DFT results

With DFT-PBEsol, we obtain for AlB₅N₆ (P31m) an energy of formation of -1.26 eV/atom.
Calculations on Sr₂HfZrO₆ (I4/m) with DFT-PBE yield a volume of 14.0 Å³/atom.
Calculations on the (11-20) surface of Ga2PBi (R3m) (8.4 Å film) with DFT-PBE yield an electron affinity of 3.81 eV.
Calculations on ZnCuRh₄O₈ (F4̄3m) with MACE-MPA-0 (machine-learned potential) yield an energy of formation of -0.94 eV/atom.